Calculated properties

According to r2SCAN+rVV10, HCOOH adsorbed on an amorphous SiO2 surface carrying 4.1 F per nm² (coverage 0.69 per nm², intact) (remark: one small patch, and a learned potential made the glass; the surface is metastable, as it has a lower form) has a shortest hydrogen bond (O-H···O, from the adsorbate's H to the acceptor) of 2.02 Å, a largest change in C-O bond length on adsorption of -0.013 Å, a largest change in O-H bond length on adsorption of 0.008 Å and a largest change in C-H bond length on adsorption of 0.000 Å.